Calculated properties

We ran PBEsol on P21/c ZrO₂ with 3.12% of the cations replaced by Ge and 3.12% by Sn (stress-free, Zr₃₀GeSnO₆₄ SQS supercell, one configuration) (remark: not checked against measurements) and found that its min(apc, bpc, cpc) is 5.122 Å, its intermediate pseudocubic lattice constant is 5.179 Å and its pseudocubic long-axis length is 5.319 Å.
We ran PBEsol on antipolar orthorhombic Pbca Hf₀.₅Zr₀.₅O₂ with a strontium cation fraction of 3.12% and a compensating oxygen-vacancy concentration of 1.56% of O sites (epitaxially strained to the (111) plane of the polar phase at 0% biaxial strain, in its own lowest-energy orientation, single Zr₁₆Hf₁₅SrO₆₃ SQS) (remark: not checked against measurements) and found that its min(apc, bpc, cpc) is 5.026 Å, its intermediate pseudocubic lattice constant is 5.087 Å and its pseudocubic long-axis length is 5.250 Å.
When non-polar orthorhombic (Pbcn) Hf0.75Zr0.25O2 with Ti on 3.12% of the cation sites (stress-free, one quasi-random Hf23Zr8TiO64 cell) is calculated with r²SCAN (remark: not checked against measurements), the min(apc, bpc, cpc) is 4.915 Å, the intermediate pseudocubic lattice constant is 5.214 Å and the pseudocubic long-axis length is 5.729 Å.
When ZrO₂ + 9.38 at.% Y + 9.38 at.% V (cation basis), orthorhombic Pbca, antipolar (stress-free, Zr₂₆Y₃V₃O₆₄ SQS supercell, one configuration) is calculated with PBEsol (remark: not checked against measurements), the min(apc, bpc, cpc) is 5.011 Å, the intermediate pseudocubic lattice constant is 5.072 Å and the pseudocubic long-axis length is 5.238 Å.
We ran PBEsol on Ga-doped, O-deficient tetragonal Hf₀.₂₅Zr₀.₇₅O₂ (P42/nmc) with Ga on 12.5% of cation sites and compensating vacancies on 3.12% of O sites (stress-free, Zr₂₁Hf₇Ga₄O₆₂ SQS supercell, one configuration) (remark: not checked against measurements; the tetragonal cell is distorted, and is tetragonal only on average) and found that its min(apc, bpc, cpc) is 5.051 Å, its intermediate pseudocubic lattice constant is 5.076 Å and its pseudocubic long-axis length is 5.136 Å.
We ran LDA on monoclinic (P21/c) Hf0.5Zr0.5O2 with Ba on 6.25% of the cation sites and compensating vacancies on 3.12% of the O sites (clamped to the polar phase's (001) plane at 0% biaxial strain, in its own lowest orientation, one quasi-random Hf15Zr15Ba2O62 cell) (remark: not checked against measurements) and found that its min(apc, bpc, cpc) is 4.992 Å, its intermediate pseudocubic lattice constant is 5.239 Å and its pseudocubic long-axis length is 5.240 Å.
When antipolar o-ZrO₂ (Pbca) with Ce substituted at 6.25% of the cation sites (epitaxially strained to the (001) plane of the polar phase at +3% biaxial strain, in its own lowest-energy orientation, single Zr₃₀Ce₂O₆₄ SQS) is calculated with r²SCAN (remark: not checked against measurements), the min(apc, bpc, cpc) is 4.947 Å, the intermediate pseudocubic lattice constant is 5.251 Å and the pseudocubic long-axis length is 5.464 Å.
We ran PBEsol on ZrO₂ + 6.25 at.% Si + 6.25 at.% Ce (cation basis), orthorhombic Pbca, antipolar (stress-free, Zr₂₈Si₂Ce₂O₆₄ SQS supercell, one configuration) (remark: not checked against measurements) and found that its min(apc, bpc, cpc) is 5.040 Å, its intermediate pseudocubic lattice constant is 5.097 Å and its pseudocubic long-axis length is 5.246 Å.
We ran PBEsol on non-polar orthorhombic (Pbcn) HfO2 with S on 3.12% of the anion sites (variable-cell relaxation to zero stress, Hf₃₂O₆₂S₂ supercell) (remark: not checked against measurements) and found that its min(apc, bpc, cpc) is 4.951 Å, its intermediate pseudocubic lattice constant is 5.220 Å and its pseudocubic long-axis length is 5.720 Å.
We ran LDA on antipolar orthorhombic (Pbca) Hf0.5Zr0.5O2 with La on 12.5% of the cation sites and compensating vacancies on 3.12% of the O sites (clamped to the polar phase's (001) plane at -2% biaxial strain, in its own lowest orientation, one quasi-random Hf14Zr14La4O62 cell) (remark: not checked against measurements) and found that its min(apc, bpc, cpc) is 4.966 Å, its intermediate pseudocubic lattice constant is 5.123 Å and its pseudocubic long-axis length is 5.262 Å.
We ran LDA on antipolar orthorhombic (Pbca) ZrO2 with Ba on 6.25% of the cation sites and compensating vacancies on 3.12% of the O sites (clamped to the polar phase's (111) plane at -2% biaxial strain, in its own lowest orientation, one quasi-random Zr30Ba2O62 cell) (remark: not checked against measurements) and found that its min(apc, bpc, cpc) is 4.958 Å, its intermediate pseudocubic lattice constant is 5.070 Å and its pseudocubic long-axis length is 5.221 Å.
We ran LDA on polar orthorhombic (Pca21) ZrO2 with Sc on 12.5% of the cation sites and compensating vacancies on 3.12% of the O sites (clamped to the polar phase's (001) plane at 0% biaxial strain, in its own lowest orientation, one quasi-random Zr28Sc4O62 cell) (remark: not checked against measurements) and found that its min(apc, bpc, cpc) is 5.025 Å, its intermediate pseudocubic lattice constant is 5.050 Å and its pseudocubic long-axis length is 5.148 Å.